Simulation summary

MACE-MPA-0 (machine-learned potential) run on Rb2NbBr6 (C2/m) finished: formation enthalpy = -1.5 eV/atom
DFT (r2SCAN) run on Ca3 Ga3 O14 Sn2 V1 (P321) finished: threshold energy for strong absorption (10 per micrometer) = 2.591 eV, reflectance at 589 nm = 16.95 %, refractive index at 589 nm = 2.397, refractive index at 193 nm = 1.849, k (193 nm) = 0.703